MnRuSn₄ in I422, tetragonal by MS2 (remark: doubtful: it includes the strain energy of another functional's geometry) -> mixing energy relative to MnSn₂ and RuSn₂ in the I4/mcm structure -51.90 meV per atom